First-principles data

- (0 0 1)/(-7 7 2) asymmetric [110] tilt boundary with a misorientation of 78.6° in CsCl-structured NiAl: PBEsol + Landauer transport (remark: the same calculation in r2SCAN missed its lab check on pure metals' clean boundaries) specific resistance 0.718 fΩ m², mean electron reflection probability (incident from the (0 0 1) grain) 40.5 %, mean electron reflection probability (incident from the (-7 7 2) grain) 44.0 %, Landauer conductance per area 0.5876 ×10¹⁵ S/m²
- Σ57 (445)[1-10] symmetric tilt grain boundary in fcc Cu: PBEsol + Landauer transport (remark: the same calculation in r2SCAN missed its lab check; a lower structure may exist) specific resistance 0.104 fΩ m², mean electron reflection probability 10.4 %, Landauer conductance per area 0.9985 ×10¹⁵ S/m²
- asymmetric 61.9° grain boundary (1 -5 5)/(-7 -1 1) (Σ17) in fcc Rh: r2SCAN + Landauer transport (remark: this method missed its lab check) specific resistance 0.335 fΩ m², mean electron reflection probability (incident from the (1 -5 5) grain) 43.2 %, mean electron reflection probability (incident from the (-7 -1 1) grain) 44.6 %, Landauer conductance per area 1.310 ×10¹⁵ S/m²
- asymmetric 38.8° grain boundary (-8 -11 10)/(16 -5 -2) (Σ95) in bcc Mo: PBEsol + Landauer transport (remark: the same calculation in r2SCAN missed its lab check) specific resistance 0.877 fΩ m², mean electron reflection probability (incident from the (-8 -11 10) grain) 52.1 %, mean electron reflection probability (incident from the (16 -5 -2) grain) 52.8 %, Landauer conductance per area 0.5983 ×10¹⁵ S/m²
- (201) twin boundary in C54 TiSi2, cell setting with a < b < c: r2SCAN + Landauer transport (remark: this method missed its lab check on pure metals' clean boundaries) specific resistance 2.29 fΩ m², mean electron reflection probability 60.2 %, Landauer conductance per area 0.2632 ×10¹⁵ S/m²
- the CsCl-type RuAl(110) / C11b WSi2(110) junction, listed from the bottom up, matched at 11:8 surface cells, strained by up to 2.1%, each crystal's close-packed rows turned from the last one's by 13°: PBEsol + Landauer transport (remark: the same calculation in r2SCAN missed its lab check on sharp joins of pure metals; an idealized interface; sensitive to the cell, as the crystal has few channels) specific resistance 9.28 fΩ m², mean electron reflection probability (incident from the lower RuAl) 94.5 %, mean electron reflection probability (incident from the upper WSi2) 44.3 %, Landauer conductance per area 0.07476 ×10¹⁵ S/m²
- Σ3 (111)[1-10] symmetric tilt grain boundary in bcc W: r2SCAN + Landauer transport (remark: this method missed its lab check) specific resistance 1.47 fΩ m², mean electron reflection probability 55.3 %, Landauer conductance per area 0.3772 ×10¹⁵ S/m²
- the Si-terminated fluorite CoSi2(111) / 8.2 N atoms per nm² / Si-terminated fluorite CoSi2(111) junction, listed from the bottom up, close-packed rows parallel, the two leads twinned: LAK + Landauer transport (remark: the same calculation in r2SCAN missed its lab check on sharp joins of pure metals; an idealized interface; may not be converged; a lower structure may exist) specific resistance 7.56 fΩ m², mean electron reflection probability 86.1 %, Landauer conductance per area 0.1139 ×10¹⁵ S/m²
- (22-41) symmetric tilt grain boundary about the [1-100] axis in hcp Ru: PBEsol + Landauer transport (remark: the same calculation in r2SCAN missed its lab check) specific resistance 0.449 fΩ m², mean electron reflection probability 40.3 %, Landauer conductance per area 0.8968 ×10¹⁵ S/m²
- bcc Mo(110) / 1 atomic plane of rock-salt TiN(001) / bcc Mo(110) junction, stacking sequence from the bottom, 7:5:7 surface-cell match, coherency strain at most 2.6%, relative azimuthal rotation of close-packed rows between neighbours 9° then 9°: r2SCAN + Landauer transport (remark: this method missed its lab check on sharp joins of pure metals; an idealized interface; a layer is distorted or partly rebuilt) specific resistance 1.31 fΩ m², mean electron reflection probability 61.5 %, Landauer conductance per area 0.4677 ×10¹⁵ S/m²
- the Σ3 (55-1)/(117)[1-10] asymmetric tilt grain boundary in fcc Al: PBEsol + Landauer transport (remark: the same calculation in r2SCAN missed its lab check) specific resistance 0.222 fΩ m², mean electron reflection probability (incident from the (55-1) grain) 23.2 %, mean electron reflection probability (incident from the (117) grain) 26.6 %, Landauer conductance per area 1.120 ×10¹⁵ S/m²
- contact between (111)-oriented fcc Rh and (010)-oriented MnP-type PtSi, bottom-to-top order, 16:3 surface-cell match, maximum strain 2.2%, 8° twist between close-packed rows of successive crystals: PBEsol + Landauer transport (remark: the same calculation in r2SCAN missed its lab check on sharp joins of pure metals; an idealized interface) specific resistance 1.72 fΩ m², mean electron reflection probability (incident from the lower Rh) 85.4 %, mean electron reflection probability (incident from the upper PtSi) 24.5 %, Landauer conductance per area 0.3188 ×10¹⁵ S/m²
- the hcp Ru(0001) / 3 atomic planes of Ta-terminated WC-type TaN(0001) / hcp Ru(0001) junction, listed from the bottom up, matched at 16:13:16 surface cells, strained by up to 1.4%, each crystal's close-packed rows turned from the last one's by 14° then 14°: r2SCAN + Landauer transport (remark: this method missed its lab check on sharp joins of pure metals; an idealized interface; a layer is distorted or partly rebuilt; a lower structure may exist) specific resistance 1.14 fΩ m², mean electron reflection probability 65.8 %, Landauer conductance per area 0.5752 ×10¹⁵ S/m²
- Σ17 (223)[1-10] symmetric tilt grain boundary in rock-salt TaC: LAK + Landauer transport (remark: the same calculation in r2SCAN missed its lab check on pure metals' clean boundaries) specific resistance 1.26 fΩ m², mean electron reflection probability 58.8 %, Landauer conductance per area 0.4682 ×10¹⁵ S/m²
- hcp-Ru(0001)/fcc-Ir(111) heterointerface, the lowest in energy of 3 small samples, listed from the bottom up, strained by up to 0.3%, close-packed rows parallel, with about 50% of the atoms exchanged at random between the two interfacial planes: PBEsol with spin–orbit coupling + Landauer transport (remark: the same calculation in r2SCAN missed its lab check on sharp joins of pure metals; the mixing is imposed, and needn't be stable) specific resistance 0.332 fΩ m², mean electron reflection probability (incident from the lower Ru) 33.5 %, mean electron reflection probability (incident from the upper Ir) 39.7 %, Landauer conductance per area 1.101 ×10¹⁵ S/m²
- asymmetric 45.0° grain boundary (4 -4 1)/(-1 -14 10) (Σ99) in fcc Ir: PBEsol with spin–orbit coupling + Landauer transport (remark: the same calculation in r2SCAN missed its lab check) specific resistance 0.701 fΩ m², mean electron reflection probability (incident from the (4 -4 1) grain) 57.2 %, mean electron reflection probability (incident from the (-1 -14 10) grain) 57.7 %, Landauer conductance per area 0.8199 ×10¹⁵ S/m²
- Σ29 (423)[11-2] symmetric tilt grain boundary in fluorite NiSi2: LAK + Landauer transport (remark: the same calculation in r2SCAN missed its lab check on pure metals' clean boundaries) specific resistance 3.60 fΩ m², mean electron reflection probability 66.1 %, Landauer conductance per area 0.1835 ×10¹⁵ S/m²
- the Σ13 (431)[-111] symmetric tilt grain boundary in bcc Nb: PBEsol + Landauer transport (remark: the same calculation in r2SCAN missed its lab check) specific resistance 0.537 fΩ m², mean electron reflection probability 50.4 %, Landauer conductance per area 0.9390 ×10¹⁵ S/m²
- the CsCl-type RhAl(110) / 4 atomic planes of bcc Ta(110) / CsCl-type RhAl(110) junction, listed from the bottom up, matched at 4:6:4 surface cells, strained by up to 2.7%, each crystal's close-packed rows turned from the last one's by 16° then 16°: LAK + Landauer transport (remark: the same calculation in r2SCAN missed its lab check on sharp joins of pure metals; an idealized interface) specific resistance 10.4 fΩ m², mean electron reflection probability 81.2 %, Landauer conductance per area 0.07810 ×10¹⁵ S/m²
- Σ37 (743)[-111] symmetric tilt grain boundary in bcc Ta: LAK + Landauer transport (remark: the same calculation in r2SCAN missed its lab check; may include another fault beside the boundary; may depend on the cell's size; the boundary changed form in its last relaxation) specific resistance 0.609 fΩ m², mean electron reflection probability 50.0 %, Landauer conductance per area 0.8216 ×10¹⁵ S/m²
- Σ99 (771)[1-10] symmetric tilt grain boundary in fcc Ag: r2SCAN + Landauer transport (remark: this method missed its lab check; a lower structure may exist; may depend on the cell's size; the boundary changed form in its last relaxation) specific resistance 0.163 fΩ m², mean electron reflection probability 12.8 %, Landauer conductance per area 0.7891 ×10¹⁵ S/m²
- the Σ75 (7-51)[11-2] symmetric tilt grain boundary in fcc Au: PBEsol + Landauer transport (remark: the same calculation in r2SCAN missed its lab check; may include another fault beside the boundary; a lower structure may exist; may depend on the cell's size; the boundary is a wide layer; the boundary changed form in its last relaxation) specific resistance 0.0852 fΩ m², mean electron reflection probability 7.07 %, Landauer conductance per area 0.8296 ×10¹⁵ S/m²
- fcc Ir(111) – a-TiN – fcc Ir(111) junction, a-TiN melt-quenched and about 15 Å thick, lowest-energy configuration among 3 small samples, ordered bottom → top, parallel close-packed directions, leads aligned to each other: PBEsol + Landauer transport (remark: the same calculation in r2SCAN missed its lab check on sharp joins of pure metals; a learned potential made the glass) specific resistance 6.66 fΩ m², mean electron reflection probability 92.8 %, Landauer conductance per area 0.1393 ×10¹⁵ S/m²
- hcp Ru(0001) / Hf-terminated CuAl2-type Hf2Si(110) junction, bottom-to-top order, 4:1 surface-cell match, maximum strain 2.3%, 27° twist between close-packed rows of successive crystals: PBEsol with spin–orbit coupling + Landauer transport (remark: the same calculation in r2SCAN missed its lab check on sharp joins of pure metals; an idealized interface) specific resistance 5.04 fΩ m², mean electron reflection probability (incident from the lower Ru) 91.5 %, mean electron reflection probability (incident from the upper Hf2Si) 52.4 %, Landauer conductance per area 0.1428 ×10¹⁵ S/m²